| formula | symmetry | system | theory | remark | result |
|---|---|---|---|---|---|
| α-cristobalite SiO₂(101) with single silanols (one OH per surface Si) at 4.9 per nm² | - | reaction O-Ni(dmamp)* + H2O → O-Ni(OH)* + Hdmamp (co-reactant's ligand exchange; following O-H* + Ni(dmamp)2 → O-Ni(dmamp)* + Hdmamp; the grafted Ni is bonded to one O and one OH of the surface; dmamp = 1-dimethylamino-2-methyl-2-propoxo), surface supercell of 1.63 nm² | RPBE//r2SCAN+rVV10 | r2SCAN+rVV10 missed its lab check on barriers; a lower path may exist; a spin crossing wasn't calculated; its electronic state is in doubt; the reference surface isn't in its lowest form; the reference surface relaxed to a lower form | ΔETS with reactants at infinite separation as reference 0.13 eV |
| bare bixbyite In₂O₃(111) surface | - | ligand transfer O* + SOBr2 → O-SOBr* + Br*, which hands Br to a top In atom (originally bonded to 5 O), cell area 1.78 nm² | r2SCAN+rVV10 | not checked against measurements; the ligand ends on another atom | reaction energy from the separated reactants to the product, at the best site found -2.96 eV |
| reaction Ir(MeCp)(chd)* → Ir(cyclo[C(CH2)CHCHCHCH])(chd)* + H* on Ir(100) | - | chd: 1,3-cyclohexadiene | rev-vdW-DF2 | this method missed its lab check | transition-state energy relative to the gas-phase reactant -3.84 eV |
| a-Ga₂O₃ | - | O atom (bonded to 3 Ga; 2.61 Å from the defect) at an O vacancy holding one H (charge -1; as H on metal; the missing O was bonded to 3 Ga; nearest metals Ga at 1.9 Å, Ga at 2.0 Å, Ga at 2.2 Å, Ga at 3.0 Å and Ga at 3.2 Å) | LAK on r2SCAN geometries | such values missed their lab check; a learned potential made the glass; metals trap two of the electrons | C_Q(¹⁷O) 5.19 MHz |
| fluorinated alpha-Al₂O₃(0001), 10.2 F/nm² | - | ligand transfer F* + Si(CH3)3(NMe2) → NMe2* + SiF(CH3)3, which hands NMe2 to a top Al atom (originally bonded to 2 O and 2 F), cell area 1.37 nm² | r2SCAN+rVV10 | the starting site has a lower form | q_Bader(Al, reacting atom) at the TS 2.58 e; q_Bader(F, reacting atom) at the TS -0.92 e; q_Bader(Si, reacting atom) at the TS 2.97 e; q_Bader(N, reacting atom) at the TS -1.46 e |
| a-Si₂N₂O with coverages of 1.7 nm⁻² for NH₂, 3.4 nm⁻² for OH and 3.4 nm⁻² for NH | - | etch step (*NH)2(*O)SiF + HF(g) + NH3(g) → (*NH)2SiF2 + *OH + NH3(g) (HF breaking the Si-O back bond, with NH3 as the proton's relay), initial-state bond distances at the Si site: 1.59 Å to F, 1.64 Å to O, 1.69 and 1.71 Å to N, with the 1.64 Å bond breaking, surface cell of 1.18 nm² | RPBE//r2SCAN+rVV10 | r2SCAN+rVV10 missed its lab check on barriers; a proton is already shared or passed in the adsorbed state; its edge-sharing tetrahedra may be unusually reactive; one patch of a glass that a learned potential made; one site of one small amorphous model; the surface is metastable, as it has a lower form | E_act (adsorbed reactants → TS) 1.49 eV |
| amorphous Ga-Zn oxide (Ga:Zn = 5:1) | - | O atom (neighbours Ga at 1.82 Å (which has 4 O), Zn at 1.91 Å (4 O), Ga at 1.92 Å (5 O)), defect-free, quenched sample 4, 1 eV broadening, energy scale calibrated to ZnO's measured peak | r2SCAN with a full core hole | not checked against measurements; a learned potential made the glass | peak absorption cross section at the oxygen K edge (1st peak out of 5) 1.05 Mb; X-ray absorption cross-section σ at the 2nd of 5 O K-edge peaks 0.86 Mb; σ_abs at the 3rd of 5 O K-edge peaks 0.87 Mb; σ_peak (O K-edge, peak 4 of 5) 0.65 Mb; σ_peak (O K-edge, peak 5 of 5) 0.44 Mb |
| HfSiO4 | I41/amd | Mn on Si's site | DD-RSH-CAM | - | d_min(Mn–O), q = -1 1.81 Å; distance of the Mn atom from the lattice site, charge -1 0.00 Å; d_min(Mn–O), q = -2 1.91 Å; distance of the Mn atom from the lattice site, charge -2 0.00 Å |
| titanium | P6₃/mmc, no. 194 | substitutional Be on the Ti site at the maximum of the generalized stacking fault energy (GSFE) curve for 1/3[1̄21̄0] slip on the (101̄0) plane | r2SCAN | not checked against measurements; this method probably overstates the magnetism | E_seg at the site nearest the fault plane, negative for binding 0.289 eV; E_seg at the most stable site near the fault, negative for binding -0.251 eV |
| substitutional Ru on Al sites at the Σ3 (111)[11̄0] STGB in CsCl-structured NiAl | - | with 1.76 solute atoms per square nanometre | r2SCAN | - | shortest Ru-Ni contact 2.62 Å; shortest Ru-Al contact 2.85 Å; net atomic charge of the Ru solute from Bader analysis -0.53 e; increase in normal expansion over the pure, solute-free grain boundary -0.03 Å |
| a-In–Ga–Zn–O with cation ratio In:Ga:Zn = 5:1:6 | - | O atom (bonded to 2 In and 2 Zn; 3.99 Å from the defect) at interstitial H (charge -1; as a hydroxyl; nearest metals Ga at 2.4 Å, In at 2.5 Å, Ga at 2.5 Å, Zn at 2.6 Å and Zn at 2.6 Å) | HSE06 on r2SCAN geometries | such values missed their lab check; a learned potential made the glass; it may ionize in a larger cell; metals trap two of the electrons, and in HSE06 such forms are almost never as stable as charge +1; includes a lasting rearrangement of the glass | C_Q(¹⁷O) 3.76 MHz |
| first intermediate in the aqueous cleavage of the Ge-Ge bond of Ge(OH)3-GeH3 (a cluster model of germanium) by water (helped by H3PO4) | - | 3 further explicit waters, etchant at 1 mol/L, associative path; at this point: adduct | B3LYP-D4/C-PCM | - | Ge-Ge bond distance (bond to the leaving group) 2.436 Å |
| gas-phase dissociative ionization e⁻ + P(NH2)(OtBu)2 → P(NH2)(OtBu)⁺ + OtBu + 2 e⁻ | - | - | PBE0-D3(BJ)//ωB97X-D3(BJ) | not checked against measurements | thermochemical threshold Eth(0 K) 9.60 eV |
| reaction Al(C₂H₅)₃* → Al(C₂H₅)₂* + C₂H₅* on Al/Co-terminated CoAl(110) precovered with 4.4 C₂H₅ per nm² | - | A = 0.91 nm² | harmonic transition-state theory on RPBE//rev-vdW-DF2 | an adsorbed state may be short-lived; it may split as it lands; the layer rearranges into a higher form than its reference, and a lower one may exist; getting through the layer probably has a higher barrier; may be too fast, as any rise to the separated fragments isn't counted; the reactant is unbound in this method, so this means little | log10 of the forward rate constant in s⁻¹ at 200 °C -10.1; log10 of the forward rate constant in s⁻¹ at 300 °C -6.6; log10 of the forward rate constant in s⁻¹ at 400 °C -4.1 |
| gaseous C2F5 | - | name: pentafluoroethyl radical | G0W0@ωB97X-D3(BJ)//ωB97X-D3(BJ) | not checked against measurements | binding energy of occupied level 7, counted from the highest, with levels of like energy grouped 17.6 eV; binding energy of occupied level 8, counted from the highest, with levels of like energy grouped 18.1 eV; binding energy of occupied level 9, counted from the highest, with levels of like energy grouped 18.6 eV; binding energy of occupied level 10, counted from the highest, with levels of like energy grouped 19.5 eV; binding energy of occupied level 11, counted from the highest, with levels of like energy grouped 20.4 eV; binding energy of occupied level 12, counted from the highest, with levels of like energy grouped 21.3 eV |
| CdTe | F-43m | in uniaxial strain normal to (111), lateral lattice held | PBEsol | - | true stress at 1.2% tensile strain 0.80 GPa; true stress at 3% tensile strain 1.96 GPa; true stress at 6% tensile strain 3.70 GPa; true stress at 9% tensile strain 5.15 GPa; true stress at 12% tensile strain 6.14 GPa; true stress at 14.2% tensile strain 6.43 GPa |
| zinc-blende GaAs | F-43m | Ga on As's site next to N on As's site, charge +1, spin 1/2, about C1 symmetry, nucleus: Ga with 3 Ga at 2.46 to 2.56 Å, part of the defect and with the most spin | HSE06 | the isotropic part lacks core polarization | principal value of A(⁶⁹Ga) closest to zero 63.2 MHz; gallium-69 hyperfine parameter along the principal axis of second-strongest coupling -193 MHz; ⁶⁹Ga principal hyperfine coupling constant (largest in magnitude) -195 MHz |
| one Cr atom on free-standing pristine monolayer 1H-WSe₂, at 4% biaxial tension | - | - | r2SCAN+rVV10 | this method missed its lab check; the top is a crossing of two electronic states | penetration transition-state energy vs. free atom -0.15 eV; saddle-point energy for Cr permeation through the sheet, relative to bulk Cr 3.60 eV |
| α-AlF₃(011̄2) at the pentacoordinated surface site | - | reaction Al(OH)3* → Al vacancy + Al(OH)3(g) at a top Al atom (originally bonded to 5 F), cell area 1.92 nm² | ωB97M-V//r2SCAN+rVV10 | not checked against measurements | desorption energy of the volatile etch product 6.19 eV |
| amorphous In-Ga-Zn oxide (In:Ga:Zn = 2:3:1) | - | O atom (bonded to 1 In, 1 Ga and 1 Zn; 3.05 Å from the defect) at an O vacancy holding one H (charge -1; as H on metal; the missing O was bonded to 1 In, 2 Ga and 1 Zn; nearest metals In at 1.6 Å, Ga at 2.0 Å, Ga at 2.1 Å, Zn at 2.7 Å and Ga at 3.5 Å) | r2SCAN | not checked against measurements; a learned potential made the glass; it may ionize in a larger cell; metals trap two of the electrons, and in HSE06 such forms are almost never as stable as charge +1; without the cell's charged background, about 0.2 eV higher per unit of positive charge; with the core hole its sign may differ | initial-state O 1s binding energy relative to the average for oxygen in the defect-free film -0.47 eV; initial-state O 1s core-level shift (CLS) from the same atom's binding energy in the pristine structure 0.08 eV |
| reaction Cu(hfac)2* → Cu(CF3C(O)CC(CF3)O)(hfac)* + H* on Al/Cu-terminated η2-CuAl(001) (axes b < c < a) | - | hfac: hexafluoroacetylacetonate | rev-vdW-DF2 | this method puts whole depositions too far uphill | reaction energy E_rxn, non-interacting separate adsorbates -0.17 eV |
| amorphous InGaZnO₄ quenched at 270 K/ps | - | O atom (bonded to 3 In and 1 Zn; 2.54 Å from the defect) at an O vacancy holding one H (charge -1; as H on metal; the missing O was bonded to 1 In, 1 Ga and 2 Zn; nearest metals Ga at 1.7 Å, Zn at 1.9 Å, In at 2.1 Å, Zn at 2.2 Å and Zn at 3.4 Å) | r2SCAN | not checked against measurements; a learned potential made the glass; metals trap two of the electrons, and in HSE06 such forms are almost never as stable as charge +1; without the cell's charged background, about 0.2 eV higher per unit of positive charge; with the core hole its sign may differ | initial-state O 1s binding energy relative to the average for oxygen in the defect-free film 0.42 eV; initial-state O 1s core-level shift (CLS) from the same atom's binding energy in the pristine structure 0.20 eV |
| Si₂Cl₆ adsorbed on Si-terminated NbSi₂(101̄2) precovered with 5.2 Br per nm² | - | A = 1.53 nm² | r2SCAN+rVV10//rev-vdW-DF2 | the same calculation in rev-vdW-DF2 missed its lab check on clean surfaces; the surface itself rearranges | adsorption energy E_ads (negative = bound) -0.57 eV; ΔΔE_ads vs. clean surface (positive = weaker binding) -0.03 eV |
| Zr_i in a-SiCN:H ([H] = 39 at.%) | - | in charge state +2, EF = (E_VBM + E_CBM)/2, averaged over the most favourable site per cell | PBEsol on r2SCAN geometries | not checked against measurements; the glass is a bond-switching model | solution energy relative to bulk Zr 2.03 eV; incorporation energy relative to an isolated Zr atom -4.76 eV |
| two MoSSe layers sliding from AbA BcB to AbA CaC stacking, the top one S-Mo-Se and the bottom one Se-Mo-S from below | - | under 8 GPa of vertical compressive stress, atomic planes lettered upward, capitals mark anions | LDA | not checked against measurements | monolayer C11^2D 135.2 N/m; monolayer C12^2D 29.4 N/m |
| regular O atom (as a self-trapping site) near the interface of amorphous Al2O3 on amorphous InGa3Zn2O8 | - | 0.1 Å into the amorphous InGa3Zn2O8 from interface 1, at a site bonded to 1 Al + 1 Ga, Fermi level at the VBM of amorphous InGa3Zn2O8 | HISS | one site in one model; not checked against measurements | formation energy of the 0 charge state from the as-built neutral site 0.00 eV |
| Si dangling bond (three C back-bonds) near the nitrided SiO₂/4H-SiC(0001) and (000-1) interfaces | - | 0.7 Å into the 4H-SiC from interface 1, the Si face, (0001), of 4H-SiC against nitrided SiO2, total charge 0, reaction: Si• + H2S → Si-SH + H | LC-ωPBE | one path at one site in one model; the bonds that change differ from those named; the end is hardly a minimum; not checked against measurements | reverse activation energy 0.09 eV; reaction energy -0.01 eV |
| C_Ga near the interface of the SiO₂-capped polar faces of GaN | - | in the GaN, 3.7 Å away from interface 1 with SiO₂, gallium face (0001) | HISS | one site in one model; the same calculation in HSE06 missed its lab check | ε(+2/+1) − E_VBM, GaN 0.81 eV; ε(+1/0) − E_VBM, GaN 3.05 eV; ε(0/-1) − E_VBM, GaN 3.64 eV |
| gaseous W(NMe2) | - | name: (dimethylamido)tungsten | binary-encounter-Bethe (BEB) theory on G0W0 levels//ωB97X-D3(BJ) | not checked against measurements | Maxwellian EII rate coefficient at kT_e = 2 eV 2.8e-15 m³/s; Maxwellian EII rate coefficient at kT_e = 3 eV 1.2e-14 m³/s; Maxwellian EII rate coefficient at kT_e = 5 eV 4.6e-14 m³/s; Maxwellian EII rate coefficient at kT_e = 10 eV 1.6e-13 m³/s |
| clean NiSi(010) (Pnma setting, b the shortest axis) | - | C atom (bonded to 3 H and Al, and to Ni of the surface) of intact adsorbed AlMe2(OiPr), adsorbed at an areal density of 0.44/nm² | r2SCAN+rVV10 | the thin slab distorts; the surface is metastable, as it has a lower form; at best metastable, as a reacted form is lower | smallest bond length d(C–H) 1.09 Å; longest C-H bond distance 1.10 Å; d_C-Al 2.02 Å; adsorbate–surface C–Ni bond length 2.30 Å; z − z(top heavy atom of the adsorbate-free surface) 2.6 Å |
| complexation reaction [WO₄]²⁻ + C₆H₆O₃ = [WO₃(C₆H₅O₃)(OH)]²⁻ in water | - | ligand, in any protonation state: maltolate | LC-ωPBE-D3(BJ)/SMD//B3LYP-D4 with no outer waters | not checked against measurements, and ωB97M-V/SMD's mean absolute error on binding constants is 9.3 log units | decadic logarithm of Keq at 25 °C -3.1 |
| zinc selenide | - | Sb-on-Se substitution (SbSe), defect charge -1, concentration 1e20 cm⁻³, carrier-phonon scattering not included | PBEsol (partly with r2SCAN force constants) + T-matrix and Boltzmann transport | the same calculation in r2SCAN missed its lab check on dopants that give free carriers; the defect's scattering is probably a little low; the change in the bonds probably reaches beyond the atoms calculated | lattice thermal conductivity at 300 K with a boundary scattering length of 20 nm 3.45 W m-1 K-1; lattice thermal conductivity at 300 K with a boundary scattering length of 100 nm 6.74 W m-1 K-1; lattice thermal conductivity at 300 K with a boundary scattering length of 1000 nm 11.8 W m-1 K-1 |